Computed values

amorphous Hf85Ta9Si6 oxide; r2SCAN+rVV10 (remark: a learned potential made the glass); Cahill-Pohl lower limit to the thermal conductivity at room temperature: 0.91 W/m-K; Cahill minimum lattice thermal conductivity κ_min at high temperature: 1.0 W/m-K; longitudinal sound speed c_L: 4.68 km s⁻¹; transverse speed of sound: 2.48 km s⁻¹
non-crystalline Si46B5N49 (ρ = 2.811 g/cm³); r2SCAN+rVV10 (remark: a learned potential made the glass; this method failed its lab check; its conductivities tend to be low); thermal conductivity (Allen-Feldman, 300 K): 1.20 W/m-K; thermal diffusivity D at room temperature: 0.595 mm²/s
amorphous ZrSiO4, interstitial Cu, mean over sites; HSE06 (remark: this method failed its lab check; a learned potential made the glass; only 1 of 6 sites gave a value); Hubbard correlation energy U_eff of the center with charge +2: 2.34 eV
amorphous Hf56Ba44 oxide; r2SCAN (remark: a learned potential made the glass); ε_s: 15.174
non-crystalline 59Ta2O5·41Nb2O5; r2SCAN+rVV10 (remark: a learned potential made the glass; this method failed its lab check; its conductivities tend to be low); thermal conductivity (Allen-Feldman, 300 K): 0.682 W/m-K; thermal diffusivity D at room temperature: 0.325 mm²/s
non-crystalline As42Sb6Se52; r2SCAN+rVV10 (remark: a learned potential made the glass); average BEC of As: 1.25 e; average BEC of Sb: 2.72 e; average BEC of Se: -1.32 e
non-crystalline 54SiO2-24.1Al2O3-21.9La2O3 (mol%); r2SCAN (remark: a learned potential made the glass); ε_s: 11.426
non-crystalline 61.3SiO2-22.7Al2O3-16MgO (mol%); r2SCAN+rVV10 (remark: a learned potential made the glass); Cahill-Pohl lower limit to the thermal conductivity at room temperature: 1.2 W/m-K; Cahill minimum lattice thermal conductivity κ_min at high temperature: 1.4 W/m-K; longitudinal sound speed c_L: 6.47 km s⁻¹; transverse speed of sound: 3.69 km s⁻¹
non-crystalline 61.1SnO2·27.1In2O3·11.8Ga2O3; r2SCAN (remark: a learned potential made the glass); ε_s: 13.616
non-crystalline 66.7Al2O3·23.3SiO2·10ZrO2; r2SCAN+rVV10 (remark: a learned potential made the glass); average BEC of Al: 2.80 e; average BEC of O: -1.85 e; average BEC of Si: 3.20 e; average BEC of Zr: 4.39 e
an amorphous solid of 62.5% Al2O3, 37.5% P2O5 by moles; r2SCAN+rVV10 (remark: a learned potential made the glass; this method failed its lab check; its conductivities tend to be low); thermal conductivity (Allen-Feldman, 300 K): 0.912 W/m-K; thermal diffusivity D at room temperature: 0.454 mm²/s
non-crystalline C (ρ = 2.3 g/cm³); r2SCAN+rVV10 (remark: a learned potential made the glass); pressure P: 0.0 GPa